Simulation summary

[r2SCAN with HSE06 band edges] monoclinic ordered In0.125Al0.875N (space group Cm, No. 8), Mo(i) center, ordered alloy phase, element-referenced molybdenum chemical potential: -1.07 eV (remark: a lower state may be missing; an unsure finite-size correction; not checked against measurements): formation energy with Fermi level at valence band top (charge +6) = 1.74 eV, formation energy with Fermi level at valence band top (charge +5) = 0.97 eV, formation energy with Fermi level at valence band top (charge +4) = 0.88 eV, formation energy with Fermi level at valence band top (charge +3) = 1.60 eV, formation energy with Fermi level at valence band top (charge +2) = 3.46 eV, formation energy with Fermi level in mid gap = 7.99 eV
[r2SCAN+rVV10] SiMe3(OH) adsorbed on bare Mo(110), molecular adsorption, coverage 0.89 nm⁻² (remark: this method missed its lab check): adsorption energy (negative if bound) = -1.16 eV
[hybrid DFT (HSE06)] monoclinic ZrO2 (space group P21/c), Al on Zr's site, charge 0, spin 1/2, about C1 symmetry, nucleus: Zr with 7 O at 2.05 to 2.32 Å, 2.32 Å from the atom with the most spin (remark: a lower, rearranged state exists; the isotropic part lacks core polarization): axial ⁹¹Zr hyperfine coupling b (A∥ = a + 2b) = 0.56 MHz
[LDA on r2SCAN+rVV10 geometries] a shorted capacitor of polar (Pca21) Hf0.5Zr0.5O2 (001) between Co-ended CoSi2(001) electrodes, 8 cation planes thick, ordered alloy, fluorite-type CoSi2 strained to fit the film, abrupt single-domain model, polarization counted from cubic fluorite (remark: the same calculation in HSE06 missed its lab check; the electrode is strained by up to 5.1%): electron barrier (interface that the polarization points away from) = 1.35 eV, electron barrier (interface that the polarization points toward) = 2.39 eV, hole barrier (interface that the polarization points away from) = 2.66 eV, hole barrier (interface that the polarization points toward) = 1.62 eV